{"compound": "Mn4Co8Ge3Si", "space_group": "R-3m", "method": "r2SCAN", "silicon electric field gradient (Vzz) [×10²¹ V/m²]": -0.44, "(Vxx − Vyy)/Vzz at the Si site": 0.00}
{"compound": "triclinic Sr2Pt7O18", "space_group": "P-1", "method": "r2SCAN", "total spin moment M_spin with spin–orbit coupling (SOC) [μB per formula unit]": 3.61}